SrEu$_3$Mg$_4$Bi$_8$ in Amm2 by PBEsol -> longitudinal speed of sound in a polycrystal 2.873 km/s, transverse speed of sound in a polycrystal 1.673 km/s, elastic Debye temperature 179.3 K
SrInGaO$_4$ in Imma by PBEsol -> longitudinal speed of sound in a polycrystal 5.458 km/s, transverse speed of sound in a polycrystal 2.302 km/s, elastic Debye temperature 323.6 K